Simulation summary

gaseous Ru(CO)3(NCMe), name: (acetonitrile)tricarbonylruthenium by ωB97M-V//ωB97X-D3(BJ) → C(2p) character of the attached electron's orbital at the anion's equilibrium geometry 36 %, Ru(4d) character of the attached electron's orbital at the anion's equilibrium geometry 26 %, O(2p) character of the attached electron's orbital at the anion's equilibrium geometry 12 %, C(2s) character of the attached electron's orbital at the anion's equilibrium geometry 8 %, contribution from outside the free atoms' occupied shells to the extra electron's orbital in the optimised anion 12 %, r.m.s. radius of the attached electron's orbital in the geometry-optimised anion 2.3 Å
the gas-phase dissociative ionization e⁻ + SnMe3(NC4H8) → SnMe3 + NC4H8⁺ (rearranged) + 2 e⁻, ligand: pyrrolidino by r2SCAN-D4//ωB97X-D3(BJ) (remark: not checked against measurements) → minimum energy thermochemically required for the reaction at 0 K 7.78 eV
the reaction Ti(CH3C(CH2)CH3)I3* → TiI3* + CH3C(CH2)CH3* on Al-terminated Al3Ti(110) by r2SCAN+rVV10//rev-vdW-DF2 (remark: this method puts whole depositions too far uphill; may include the slab's own magnetism) → reaction energy with each species adsorbed separately -0.17 eV
F atom transfer from adsorbed MoF5 to the Si-terminated Mo3Si(110) surface, leaving MoF4* by r2SCAN+rVV10//rev-vdW-DF2 (remark: this method puts whole depositions too far uphill; a bond is so stretched that an adsorbate may be little more than its pieces) → reaction energy with each species adsorbed separately -0.60 eV
Σ7 (0001) twist grain boundary in hcp Re by r²SCAN (remark: not checked against measurements) → W_sep (to plain, relaxed crystal faces) 4.65 J/m², bulk work of separation W_sep for the same planes as the GB 5.53 J/m²
V_O–2H complex near the a-Al2O3/bixbyite In2O3(001) interface, 0.0 Å away from interface 1, within the bixbyite In2O3 by HSE06 (remark: one site in one model; a metastable level; the passivant doesn't stay bonded at the defect; a nearby site is lower; a lower state of another sort isn't counted; its depth differs with its charge; this method missed its lab check) → ε(+4/+3) above EV of bixbyite In2O3 2.36 eV
formation of the FeCl⁺/O⁻ ion pair in electron collisions with free FeOCl molecules by B2GP-PLYP-D3(BJ)//ωB97X-D3(BJ) (remark: not checked against measurements; a ground state's spin is unsure) → minimum energy thermochemically required for the reaction at 0 K 11.24 eV
Al(acac)I2 fragment (acac = acetylacetonate) on the Al/Rh-terminated RhAl(110) surface, acac: acetylacetonate by rev-vdW-DF2 (remark: an adsorbate has partly split; some starts fell apart, so it may be short-lived) → d_min(Al–Rh), adsorbate Al to surface Rh 2.47 Å, d_min(Al_ads-Al_surf) 2.97 Å, d_min(I–Rh), adsorbate I to surface Rh 2.75 Å, d_min(I–Al), adsorbate I to surface Al 3.18 Å, largest C-C bond length inside the adsorbate 1.49 Å, d(Al–O) in the adsorbate 1.82 Å
antiparallel bilayer of MoSe2 on WSe2 midway between AbA BaB and AbA CbC stacking, stacking order: bottom → top, anions: uppercase, lattices: strained to match, doping: symmetric dual gate, carrier temperature: 300 K, geometry: fixed by r2SCAN+rVV10 (remark: not checked against measurements) → electronic free energy relative to AbA BaB stacking with 3×10¹³ holes per cm² 23.98 meV per unit cell, electronic free energy relative to AbA BaB stacking with 1×10¹³ holes per cm² 23.48 meV per unit cell, electronic free energy relative to AbA BaB stacking with 0.3×10¹³ holes per cm² 23.23 meV per unit cell, electronic free energy relative to AbA BaB stacking with no carriers 23.11 meV per unit cell, electronic free energy relative to AbA BaB stacking with 0.3×10¹³ electrons per cm² 23.11 meV per unit cell, electronic free energy relative to AbA BaB stacking with 1×10¹³ electrons per cm² 23.14 meV per unit cell
Mg single atom + V_S(top) + V_S(bottom), nearest pair, in free-standing 1T-SnS2 monolayer, adsorption geometry, 46-atom sheet under periodic boundary conditions by HSE06+rVV10 on r2SCAN+rVV10 geometries → highest occupied eigenvalue aligned to the electrostatic vacuum potential on the atom's side -5.99 eV, lowest unoccupied molecular orbital (LUMO) energy with respect to the vacuum on the atom's side of the sheet -4.49 eV
strontium titanium trioxide (space group Pm-3m), Pm-3m perovskite, shear plane (110), shear direction [001], all other stresses zero by RPBE (remark: the same calculation in r2SCAN missed its lab check; in r2SCAN the structure is unstable, or nearly so, even before it's strained; another distortion may set in much earlier; earlier instabilities weren't tested) → ideal shear strength (ISS) taken as the first peak in true stress 33.3 GPa
amorphous Si3N4 with 4.3 NH2 and 4.3 NH per nm², inhibitor layer of iodoethane (bound by EtI + H* → C2H5* + HI), 1.16 nm² cell, 0.9 molecules per nm² by r2SCAN+rVV10 (remark: one patch of a glass that a learned potential made; the slab has a lower form; this layer may not form) → E_HOMO − E_vac of the slab -4.57 eV, lowest unoccupied eigenvalue of the slab, aligned to the vacuum level -0.74 eV
Ti2CN (space group I41/amd), H at a vacancy trap on the C sublattice by r2SCAN+rVV10 on rescaled r2SCAN geometries (remark: not checked against measurements; the lone vacancy reconstructs, with one N atom moved from its own site to a site of C) → log10 of the vacancy-to-host-atom ratio at which half of the hydrogen is trapped at 100 °C -31.6, log10 of the vacancy-to-host-atom ratio at which half of the hydrogen is trapped at 400 °C -17.5, log10 of the vacancy-to-host-atom ratio at which half of the hydrogen is trapped at 800 °C -11.1
substitutional aluminum on an ruthenium site in a-Ru72B28, site-averaged by RPBE on r2SCAN geometries (remark: not checked against measurements; a learned potential made the glass) → substitution energy relative to bulk Al and bulk Ru -1.13 eV
Si–C bond scission in SiF3-CH3, a molecular model of low-k organosilicate glass, via acidic hydrolysis with H3O⁺ in water, no further explicit waters, etchant at 1 mol/L, direct path with no adduct by B3LYP-D4/C-PCM (remark: this method missed its lab check; with so few waters the separated reactants lie too high, so the etchant seems too reactive) → rise in G at 25 °C evaluated between the same two points as the ωB97M-V barrier 200.8 kJ/mol
am-Ga2O3, Ga atom (bonded to 5 O; 2.53 Å from the defect) at an O vacancy holding one H (charge +1; as H on metal; the missing O was bonded to 3 Ga; nearest metals Ga at 1.7 Å, Ga at 2.5 Å, Ga at 2.6 Å, Ga at 3.6 Å and Ga at 3.6 Å) by r²SCAN (remark: not checked against measurements; a learned potential made the glass; includes a lasting rearrangement of the glass; without the cell's charged background, about 0.2 eV higher per unit of positive charge; with the core hole its sign may differ) → Ga 1s XPS binding energy shift (initial-state approximation) referenced to the mean of all Ga sites in the defect-free film 0.26 eV, initial-state ΔBE(Ga 1s) vs. the same atom without the defect 0.06 eV
polar orthorhombic (Pca21) ZrO2 with Al on 6.25% of the cation sites and Ta on 6.25% of the cation sites, stress-free, one quasi-random Zr28Al2Ta2O64 cell by GGA-PBEsol (remark: not checked against measurements) → bulk modulus K (VRH) 192 GPa, modulus of rigidity (Hill average) 96 GPa
Ru (space group P63/mmc), P trapped at a vacancy, P next to 12 Ru, including the vacancy's formation, P taken from PH3 with release of H2 by RPBE on rescaled r2SCAN geometries (remark: not checked against measurements) → heat of solution without zero-point correction 0.50 eV, solution energy with zero-point vibrational energy (ZPVE) evaluated at the r2SCAN level 0.30 eV
amorphous InGaO_x (In/Ga = 1/1), O atom (bonded to 1 In and 2 Ga at 1.82 to 2.12 Å), pristine, quenched model 4 by r²SCAN (remark: such values missed their lab check; a learned potential made the glass) → ¹⁷O NMR quadrupolar coupling parameter C_Q 5.08 MHz, EFG asymmetry parameter η 0.39
indium gallium zinc oxide (space group P2/m), Ga-on-Zn antisite defect neighboring N substituting for O, Ga and Zn arranged in rows, defect charge +1, total spin 1/2, O position surrounded by 2 Ga and 2 Zn at an average distance of 2.03 Å, approximate point group Cs by r2SCAN on HSE06 geometries → sum of Ga atomic spin populations -0.03 electrons, sum of In atomic spin populations 0.00 electrons, sum of N atomic spin populations 0.82 electrons, sum of O atomic spin populations 0.18 electrons, sum of Zn atomic spin populations 0.02 electrons
Re substituting for Mo at the Σ5 (310)[001] symmetric tilt grain boundary in bcc Mo, areal density of 1 Re per 0.31 nm² of interface, extension normal to the interface at 0 K, in-plane cell vectors frozen, 52-site bicrystal, minimum width 5.2 Å, interfaces 13 Å apart, strain relative to the Re-free bicrystal length, tensile stress positive by GGA-PBEsol → tensile stress at 0% strain -0.1 GPa, tensile stress at 3% strain 11.7 GPa, tensile stress at 6% strain 21.0 GPa, tensile stress at 9% strain 27.9 GPa, tensile stress at 12% strain 29.2 GPa, tensile stress at 13.5% strain 29.4 GPa
pristine cobalt (0001) substrate, F atom (bonded to 3 Co of the surface; one of 2 alike) of reacted XeF2 (split into Xe (with no bond to the surface) and 2 × F (on Co)), adsorbate coverage of 1.19 per nm² by PBEsol ΔSCF on r2SCAN+rVV10 geometries (remark: its lab check passed, but had no case like this; other products may be lower) → EB(F 1s) (EF = 0, calibrated to one experimental line) 683.86 eV
amorphous GaZnO_x (Ga/Zn = 1/1), O atom (neighbours Ga at 1.85 Å (which has 3 O), Zn at 1.88 Å (3 O), Zn at 1.92 Å (4 O); 3.3 Å from the defect) at an O vacancy (charge +1; the missing O was bonded to 3 Ga; nearest metals Ga at 1.9 Å, Ga at 2.3 Å, Zn at 2.8 Å, Ga at 3.0 Å and Zn at 3.4 Å) by LAK on r2SCAN geometries (remark: not checked against measurements; a learned potential made the glass; this form is never the stable one in HSE06) → Fermi contact coupling A_iso of ¹⁷O -62.0 MHz, oxygen-17 principal hyperfine parameter A of smallest magnitude -51.2 MHz, ¹⁷O hyperfine principal value (intermediate in magnitude) -51.5 MHz, ¹⁷O hyperfine coupling Azz (largest-magnitude principal value) -83.4 MHz
capacitor stack at 0 V (film: wurtzite AlN (0001), both electrodes: Ti-terminated TiB2 (0001)), abrupt single-domain model, 8 cation planes across the film, AlB2-type TiB2 lattice-matched to the film by strain, polarization pointing toward higher plane numbers by r2SCAN+rVV10 (remark: not checked against measurements) → layer-averaged cation Bader charge (cation layer 7) 2.40 e, layer-averaged cation Bader charge (cation layer 8) 1.50 e